{"compound": "low-density amorphous InGaZnO4 (5.53 g/cm³) with an O vacancy", "method": "HSE06 (relaxed in HSE06)", "remark": "a learned potential made the glass; not checked against measurements", "std. dev. over sites of the lowest single-hop barrier for the vacancy to move, charge +2 [eV]": 0.36}
{"compound": "an O vacancy holding one H in amorphous Ga-Zn oxide (Ga:Zn = 1:1)", "method": "HSE06 (relaxed in HSE06)", "remark": "a learned potential made the glass; not checked against measurements", "σ of the lowest single-hop energy barrier over sites, metal-bound H → hydroxyl, charge +1 [eV]": 0.27, "standard deviation over sites of the lowest single-hop migration barrier for H moving between metal atoms, charge state +1 [eV]": 0.81}
{"compound": "H interstitial in amorphous In-Zn-O (In:Zn = 1:1)", "method": "HISS", "remark": "a learned potential made the glass; not checked against measurements", "σ_sites of the minimum single-hop proton hopping barrier to another O, q = +1 [eV]": 0.31}
{"compound": "O vacancy capturing one H in amorphous In-Zn-O (In:Zn = 2:1)", "method": "HSE06 (relaxed in HSE06)", "remark": "a learned potential made the glass; not checked against measurements; in r2SCAN it would probably ionise first at some sites", "σ of the lowest single-hop energy barrier over sites, metal-bound H → hydroxyl, charge +1 [eV]": 0.36, "standard deviation over sites of the lowest single-hop migration barrier for H moving between metal atoms, charge state +1 [eV]": 0.43}